[binary-encounter-Bethe (BEB) theory on G0W0 levels//ωB97X-D3(BJ)] gaseous GeHF2, name: difluorogermyl radical (remark: not checked against measurements): electron energy E_max at peak ionization cross section = 94 eV
[PBEsol on HSE06 geometries] zircon (ZrSiO4), V_Zr–P_Si pair, charge 0, spin 1/2, about C1 symmetry, nucleus: O with 1 Si at 1.61 Å and 2 Zr at 2.15 to 2.28 Å, 2.75 Å from the atom with the most spin (remark: this charge is never the stable one): isotropic ¹⁷O hyperfine constant A_iso = -0.72 MHz, uniaxial hyperfine constant b of the oxygen-17 nucleus (A∥ = a + 2b) = -6.75 MHz, quadrupolar coupling constant χ of oxygen-17 = -2.12 MHz, atomic spin population (Voronoi partitioning) = 0.040 electrons
[r2SCAN with HSE06 band edges] ferroelectric LiTaO3 [R3c], Be on Ta's site (remark: a charge may not be stable): zero-phonon line energy E_ZPL for capture of an electron by the defect with charge +1 = 3.48 eV
[r2SCAN on HSE06 geometries] c-silicon, Se_Si–Bi_Si pair, charge 0, spin 1/2, about C3v symmetry, nucleus: Si with 4 Si at 2.36 Å, 3.66 Å from the atom with the most spin, mean of 6 alike (remark: probably depends on the cell's size): atomic spin population (Voronoi partitioning) = 0.012 electrons
[HSE06 hybrid DFT] ferroelectric SBT, Co_i (remark: a lower state may be missing; less sure for a partly filled d or f shell; an unsure finite-size correction; the host's gap is unsure; this method missed its lab check): E(5+/4+) - E_VBM = 0.38 eV, E_CBM - E(5+/4+) = 3.37 eV
[transition-state theory on r2SCAN+rVV10] β-Si3N4(0001) surface with 6.0 Si-H and 6.0 NH groups per nm², etch step (*N)2(*NH)SiH + HF(g) + H2O(g) → (*N)2SiHF···*NH2 + H2O(g) (HF adding across the Si-N back bond (to *NH), with H2O as the proton's relay), 1.50 nm² cell (remark: this method missed its lab check on barriers; a lower path may exist): base-10 logarithm of the first-order rate constant in s⁻¹ for reaction of the adsorbed reactant at 25 °C = -6.3, base-10 logarithm of the first-order rate constant in s⁻¹ for reaction of the adsorbed reactant at 250 °C = 1.1, base-10 logarithm of the first-order rate constant in s⁻¹ for reaction of the adsorbed reactant at 600 °C = 4.9
[r2SCAN meta-GGA] cubic yttria [Ia-3, No. 206], Ca_Y, in its lowest form at each charge (remark: not checked against measurements): algebraically smallest eigenvalue of P_ij, the elastic dipole tensor, in the -1 charge state with E_F at the valence-band edge (positive if the crystal expands) = 2.2 eV, middle of the three eigenvalues of the elastic dipole P, charge state q = -1, Fermi level pinned at the VBM, P > 0 for expansion = 2.2 eV, P_1 in the -1 charge state for E_F = E_v (elastic dipole principal values ordered P_1 ≥ P_2 ≥ P_3, positive for dilatation of the crystal) = 3.4 eV
[TASK on r2SCAN geometries] In2O3:La (Ia-3, [La] = 4.8×10²⁰ cm⁻³, 1.56% of In sites), periodic array of neutral dopants, site beside 6 O, at the undoped r2SCAN lattice, site symmetry 2, no spin-orbit coupling (remark: not checked against measurements; another form is close in energy, and other methods may prefer it): electron–dopant coupling strength (RMS matrix element × cell volume, Δk = 0.54 Å⁻¹, 0.99 eV from the CB edge) = 58 eV Å³
[r2SCAN+rVV10] α-cristobalite SiO2(101) slab with 4.9 single Si–OH groups per square nanometer of surface, reaction O-Ge(OMe)3* + H2O → O-Ge(OH)(OMe)2* + MeOH (co-reactant's ligand exchange; following O-H* + Ge(OMe)4 → O-Ge(OMe)3* + MeOH; the grafted Ge is bonded to one O of the surface), 1.63 nm² cell: length of the newly formed Ge–O bond in the product = 1.76 angstrom, length of the newly formed H–O bond in the product = 0.98 angstrom
[rev-vdW-DF2] a parallel bilayer of CdI2-type ZnBr2 on SnSe2 sliding from AbC AbC to AbC BcA stacking, sites lettered from the bottom, anions in capitals, strained to a common lattice (remark: not checked against measurements; sensitive to the choice of valence shells): interlayer binding energy per unit area in AbC AbC stacking = 14.79 meV/Å^2, sliding activation energy out of AbC AbC stacking = 17.36 meV per unit cell, sliding barrier per unit area out of AbC AbC stacking = 1.389 meV/Å^2, E_b for sliding from AbC BcA stacking = 8.59 meV per unit cell, peak shear stress τ_max, sliding from the AbC AbC stacking = 285 MPa
[LAK on r2SCAN geometries] P42/mnm phase of SnO2 containing 1.7×10²¹ iodine atoms per cm³ in place of 3.12% of its oxygen atoms, periodic array of neutral dopants, at the undoped r2SCAN lattice, site symmetry m, no spin-orbit coupling (remark: the same calculation in HSE06 missed its lab check; the host is distorted throughout the cell; another form is close in energy, and other methods may prefer it): conduction-electron optical mass m_opt = 0.490 mₑ, bare plasma energy = 2.20 eV
[RPBE//rev-vdW-DF2] adsorbed OOH on Rh(111) with preadsorbed Cl at 6.0 atoms/nm², 1.01 nm² cell (remark: the same calculation in rev-vdW-DF2 missed its lab check on clean surfaces; an adsorbed state may be short-lived): formation energy referenced to gas-phase H2O and H2 = 4.15 eV
[r2SCAN ΔSCF on r2SCAN+rVV10 geometries] a-Al2O3 (7.2 F/nm²), F atom (bonded to C; F-C 1.35 Å) of intact adsorbed hexafluorobutadiene, coverage 0.90 per nm² (remark: its lab check passed, but had no case like this; one small patch, and a learned potential made the glass; the surface is metastable, as it has a lower form): F 1s core ionization energy (relative to the vacuum level of the surface with no adsorbate, calibrated using one experimental peak) = 693.87 eV
[HSE06 hybrid DFT] Si DB backed by three Si atoms near the Si(001)/HfSiO4 interface, 0.5 Å into the Si from interface 2, the lower (001) face of Si against HfSiO4, total charge 0, reaction: Si-Cl + H2O → Si-OH + HCl (remark: one path at one site in one model; not checked against measurements): energy of the initial state with respect to a lone neutral passivated site and a free H2O molecule = -0.40 eV, energy of the reaction end point, taking the isolated charge-neutral passivated site plus H2O(g) as zero = 0.92 eV
[r2SCAN meta-GGA] non-crystalline In-Ga oxide of metal composition In:Ga = 1:1, 36 Ga atoms, defect-free, quenched sample 8 (remark: not checked against measurements; a learned potential made the glass): Ga 1s XPS binding energy shift from the all-Ga average (initial-state approximation, mean of the 20 sites coordinated to 4 O) = 0.00 eV, Ga 1s XPS binding energy shift from the all-Ga average (initial-state approximation, mean of the 16 sites coordinated to 5 O) = 0.01 eV
[DFT-LDA] calcium-doped ZnS, rocksalt phase, doping level 33.3% of cation sites, stress-free, one quasi-random Zn32Ca16S48 cell (remark: not checked against measurements): a-axis lattice parameter = 5.258 angstrom
[r2SCAN+rVV10] hydroxylated m-ZrO2(-111) at a bridging OH coverage of 4.5 nm⁻², Si atom (bonded to 2 H and 2 Cl, and to 2 O of the surface) of intact adsorbed SiH2Cl2, coverage 0.75 per nm² (remark: at best metastable, as a reacted form is lower; a bond of the surface opens): z coordinate relative to the highest non-hydrogen atom of the slab without adsorbate = 0.8 angstrom
[RPBE on r2SCAN+rVV10 geometries] lone Mg atom on a substrate-free pristine InSe single layer (remark: the same calculation in r2SCAN+rVV10 missed its lab check; may not be converged; a lower state that displaces an atom of the sheet isn't counted): E_sheet + E_free atom − E_sheet+atom at the most stable site = -0.02 eV
[r2SCAN with half a core hole] amorphous phase of In-Ga-Zn-O with 1:4:1 cation stoichiometry, O atom (neighbours Ga at 1.81 Å (which has 4 O), Ga at 1.92 Å (5 O), Ga at 1.97 Å (5 O)), defect-free, quenched sample 8, 1 eV broadening, energy scale calibrated to ZnO's measured peak (remark: not checked against measurements; a learned potential made the glass): absolute height of the 1st of 3 peaks in the oxygen K-edge absorption spectrum = 1.66 Mb, O K-edge absorption cross section at the 2nd of 3 peaks = 0.68 Mb, photoabsorption cross-section σ at the 3rd of 3 O K-edge peaks = 0.51 Mb
[r2SCAN meta-GGA] diffusion of the pair of substitutional Co and a vacancy on Si sites along the (131) twin boundary in C54 TiSi2, with a the shortest axis and c the longest (remark: not checked against measurements): ΔE_m ([10-1]) = 1.68 eV, in-plane hopping barrier perpendicular to [10-1] = 1.68 eV, migration barrier along the easiest direction, referenced to bulk = 0.87 eV, migration barrier in the easiest direction minus the bulk's, plus the segregation energy = -1.28 eV
[r2SCAN+rVV10] a-SiO_x with x = 1.75 (simulation cell: Si40O70), reaction Si-Si + HBr → Si-Br + H-Si of one molecule with one Si-Si bond, at one 2.38 Å bond picked as typical, with the attacked Si bonded to 3 O and 1 Si, and the leaving Si to 3 O and 1 Si at angles of 107°, 108° and 118° to the bond, at the transition state (remark: the glass is a bond-switching model; other bonds change too): imaginary frequency (rest of the glass fixed) = 755 1/cm, attacked silicon to leaving silicon distance = 2.73 angstrom, internuclear distance r between the attacked silicon and the bromine of the attacking molecule = 2.89 angstrom, distance between the Br of the molecule and the transferred H = 1.89 angstrom, internuclear distance r from the migrating H to the leaving-group Si = 1.91 angstrom
[harmonic transition-state theory on r2SCAN+rVV10//rev-vdW-DF2] *BH3 → *BH2 + *H on Ru(0001) predosed with chlorine to 6.9 atoms nm⁻², 1.02 nm² cell (remark: the same calculation in rev-vdW-DF2 missed its lab check on clean surfaces' barriers; the saddle has no imaginary mode on a rigid slab; the saddle is mainly another motion than the bond's breaking): 200 °C forward rate constant, log10(k/s⁻¹) = 11.7, 300 °C forward rate constant, log10(k/s⁻¹) = 11.9, 400 °C forward rate constant, log10(k/s⁻¹) = 12.1, lg(k_rev/s⁻¹) at 300 °C, site-normalised, unit coverages = 7.9
[HSE06 on r2SCAN geometries] amorphous phase of In-Ga-Zn-O with 1:1:2 cation stoichiometry, In atom (neighbours O at 2.04, 2.05, 2.07 and 2.14 Å; nearest metal Zn at 3.03 Å; 2.16 Å from the defect) at an O vacancy (charge +2; the missing O was bonded to 1 In, 1 Ga and 1 Zn; nearest metals In at 2.2 Å, Ga at 2.3 Å, Zn at 2.4 Å, Zn at 3.2 Å and Zn at 3.3 Å) (remark: such values missed their lab check, which had only other elements; a learned potential made the glass): ¹¹⁵In quadrupolar coupling constant C_Q = 372 MHz, EFG asymmetry parameter η = 0.82
[RPBE] cluster of 6 In atoms on Ir(111), lowest form found, unreacted with the surface (remark: the same calculation in r2SCAN+rVV10 missed its lab check; a larger cell may hold a lower, longer shape): cluster binding energy per atom vs. separated adatoms on the surface (positive = bound) = -0.02 eV, ΔE for detaching one adatom to infinite separation on the surface = -0.06 eV, average energy per atom needed to remove all atoms of the cluster from the surface to vacuum as free atoms = 2.79 eV, splitting energy into 4-atom + 2-atom adsorbed clusters = -0.08 eV, splitting energy into 3-atom + 3-atom adsorbed clusters = -0.12 eV
[LDA on r2SCAN+rVV10 geometries] a shorted capacitor of polar (Pca21) Hf0.5Zr0.5O2 (001) on Ti-ended TiN(111) and under Mo(110), 8 cation planes thick, ordered alloy, rock-salt TiN and bcc Mo strained to fit the film, abrupt single-domain model, polarization counted from cubic fluorite, polarized away from the top interface (remark: not checked against measurements; the film became distorted at an interface): electric field in the film perpendicular to the interfaces (positive in the polarisation direction) = -5.3 MV/cm
[ωB97M-V/SMD//B3LYP-D4] the aqueous cleavage of the In-N bond of InCl2(H2O)-NHIn(OH)2(H2O) (a cluster model of InN) by OH⁻, 3 further explicit waters, etchant at 1 mol/L, hydrolysis (remark: this method missed its lab check; includes the metal's uptake of water; the metal may hold too few waters; forms with a further bridge, which can be much lower, were left out): G_rel of the reactant complex (RC) at 25 °C, with the infinitely separated reactants set to zero = -62.3 kJ/mol, relative Gibbs free energy of the In–N cleavage TS at 25 °C (separated reactants = 0) = -4.3 kJ/mol, Gibbs free energy change from the separated reactants to the product complex at 25 °C = -73.5 kJ/mol
[LAK on r2SCAN geometries] non-crystalline Ga-Zn oxide of metal composition Ga:Zn = 1:1, O atom (neighbours Ga at 1.82 Å (which has 3 O), Zn at 1.90 Å (4 O), Ga at 1.96 Å (5 O); 3.02 Å from the defect) at an O vacancy holding one H (charge 0; as H on metal; the missing O was bonded to 1 Ga and 3 Zn; nearest metals Zn at 1.8 Å, Zn at 1.9 Å, Ga at 1.9 Å, Ga at 2.9 Å and Zn at 3.0 Å) (remark: a learned potential made the glass; it may ionize in a larger cell; this form is never the stable one in HSE06): s-like net spin within the atom's PAW radius = 0.007 electrons, p component of the local spin magnetization in the PAW sphere = 0.046 electrons
[r2SCAN-D4/SMD//B3LYP-D4 with no outer waters] aqueous conversion of [Zr(C2H3O3)(OH)(H2O)5]²⁺ (dodecahedral, singlet, ligand bound by 1 alcohol OH and 1 carboxyl O, protonated at coordinated alcohol O) to [Zr(C2H2O3)(H2O)6]²⁺ (dodecahedral, singlet, ligand bound by 1 alcohol O and 1 carboxyl O), balanced by liquid water; ligand, in any protonation state: glycolate (remark: not checked against measurements): standard Gibbs free energy change at 25 °C = -9.0 kJ/mol
[BEEF-vdW on rev-vdW-DF2 geometries] pristine Al(111), ordered monolayer of the phosphonic acid C8H19O3P (R-PO(OH)2 → RPO3H* + ½ H2, R = octyl), 3.63 molecules per nm², 1 per cell (remark: not checked against measurements): work function of the surface without the monolayer = 4.29 eV
[r2SCAN meta-GGA] hydroxylated monoclinic HfO2(001), with 7.6 bridging OH per nm², then modified (OH replaced by Br: 0.9 per nm²), recoil ejection of HfBr from the surface, kick along the outward normal to the group HfBr as a whole, which has 6 Hf-O bonds to the surface and whose Hf lies 2.44 Å below the highest atom, 1.06 nm² cell at 0 K (remark: on a coarse k-mesh that may miss the band edges): theoretical band gap E_g of the slab prior to recoil = 4.52 eV
[rev-vdW-DF2] solid In2(C7H16NO2)2(Me)4 (C7H16NO2 has SMILES COCCNCC(C)(C)[O-]), molecular crystal, space group P-1, 2 formula units per primitive cell, hypothetical packing copied from the Al analogue: mass per unit volume = 1.532 g/cm3
[r2SCAN with HSE06 band edges] HZO [P21, No. 4], Pb_Zr, an ordered alloy (remark: a further charge may be stable): highest thermodynamically stable charge state = 0.00 e, q_min (lowest stable charge state) = -2 e